Within PBEsol+DMFT at 600 K with a fixed double counting, paramagnetic, with an assumed rate for phonons, Ti4V4Fe15Si9 in F-43m (double counting: fixed, bands: pbesol, kelvin: 600) (remark: sensitive to the assumed scattering) is found to have a S(600 K) from paramagnetic DMFT of -63 uV/K.
Within r2SCAN+DMFT at 600 K with a fixed double counting, paramagnetic, with an assumed rate for phonons, ScMnCo4Al2 in P4/mmm (double counting: fixed, bands: r2scan, kelvin: 600) (remark: sensitive to the assumed scattering) is found to have a S(600 K) from paramagnetic DMFT of -30 uV/K.